## PdCoO₂/aluminum antimonide (001) Schottky junction
r2SCAN results
interface energy: -3.37 J/m²

## Ni5Ga3 on GaAs(001)
r2SCAN results
interface energy: 1.10 J/m²